Simulation summary

According to DFT-PBEsol, the (100) surface of GaSb (I-4m2) (16.4 Å film) has a density of states within about 0.2 eV of the Fermi level of 0.391 states/eV per atom. According to PBE+U, the (100) surface of MgTiO3 (C2/m) (19.0 Å film) has an electron affinity of 3.71 eV.